Calculated properties

Crystal; Case; Functional; Remark; Result
amorphous InGaZnO₄ (a-InGaZnO₄); O atom (of those within 4 Å) whose 1s level changes most at an O vacancy (charge +2); r2SCAN with a full core hole; "such values missed their lab check; a learned potential made the glass; some sites include a lasting rearrangement of the glass"; "average shift in the center of gravity of the O K-edge absorption spectrum relative to the same atom without the defect (71 sites) -0.10 eV; O K-edge XAS center-of-mass shift relative to the same atom with no defect (bottom of the range over 71 sites) -0.75 eV; maximum signed shift among 71 sites of the O K-edge NEXAFS centroid from that of the same atom in the defect-free cell 0.60 eV; O K-edge XAS centroid shift std. dev. (1σ, 71 sites) 0.28 eV; average shift in the center of gravity of the O K-edge absorption relative to the same atom without the defect (5 sites with 2 In and 1 Ga nearest neighbors) -0.19 eV"
amorphous In-Ga oxide (In:Ga = 1:1); hydroxyl's O at interstitial H (charge +1); r2SCAN with a full core hole; "such values missed their lab check; a learned potential made the glass; some sites include a lasting rearrangement of the glass"; "mean O K-edge center-of-mass shift with respect to the defect-free structure at the same site, 5 sites bonded to 3 In 1.00 eV; average shift in the center of gravity of the O K-edge absorption relative to the same atom without the defect (9 sites with 1 In and 1 Ga nearest neighbors) 1.10 eV"